α-cristobalite SiO2(101) with 4.9 single silanols per nm², C atom (bonded to H, 2 C and Y; one of 12 alike) of intact adsorbed Y(EtCp)3, coverage 0.61 per nm² / r²SCAN ΔSCF on r²SCAN+rVV10 geometries (remark: not checked against measurements) / core-level C 1s binding-energy shift (relative to C bonded to H, 2 C and Y in gaseous Y(EtCp)3, a mean over 12 such atoms): -0.41 eV / initial-state part of the C 1s shift (relative to C bonded to H, 2 C and Y in gaseous Y(EtCp)3, a mean over 12 such atoms): 0.14 eV / final-state (screening) part of the C 1s shift (relative to C bonded to H, 2 C and Y in gaseous Y(EtCp)3, a mean over 12 such atoms): -0.55 eV
hydroxylated α-Al₂O₃(0001) surface with 15.3 bridging OH groups per nm², C atom (bonded to H, 2 C and Mg; one of 2 alike) of intact adsorbed Mg(EtCp)2, adsorption density 0.73 nm⁻² / r²SCAN ΔSCF on r²SCAN+rVV10 geometries (remark: not checked against measurements; partly dissociated, with a bond stretched by over 18%) / core-level C 1s binding-energy shift (relative to C bonded to H, 2 C and Mg in gaseous Mg(EtCp)2, C-C 1.42 Å, C-Mg 2.32 Å): -3.17 eV / initial-state part of the C 1s shift (relative to C bonded to H, 2 C and Mg in gaseous Mg(EtCp)2, C-C 1.42 Å, C-Mg 2.32 Å): -2.26 eV / final-state (screening) part of the C 1s shift (relative to C bonded to H, 2 C and Mg in gaseous Mg(EtCp)2, C-C 1.42 Å, C-Mg 2.32 Å): -0.91 eV
hydroxyl-covered monoclinic HfO₂(-111) with OH densities of 2.3 nm⁻² (terminal) and 2.3 nm⁻² (bridging), C atom (in C10H24N3W; bonded to N and 3 C; C-N 1.50 Å, C-C 1.53 to 1.54 Å) of the adsorbed product of the step O-H* + W(NtBu)2(NMe2)2 → O-W(NtBu)2(NMe2)* + HNMe2, adsorption density 0.76 nm⁻² / HSE06 ΔSCF on r²SCAN+rVV10 geometries (remark: not checked against measurements; the product may have lower forms) / core-level C 1s binding-energy shift (relative to C bonded to N and 3 C in gaseous W(NtBu)2(NMe2)2): -0.41 eV
clean (110) surface of tungsten, C atom (in C8H13Pt; bonded to H and 2 C) of reacted Pt(MeCp)Me3 (split into C8H13Pt (on W) and CH3 (on W)), adsorption density 0.88 nm⁻² / RPBE ΔSCF on r²SCAN+rVV10 geometries (remark: not checked against measurements; other products may be lower) / core-level C 1s binding-energy shift (relative to C bonded to H, 2 C and Pt in gaseous Pt(MeCp)Me3, a mean over 2 such atoms, after adding the adsorbate-free surface's work function): -1.88 eV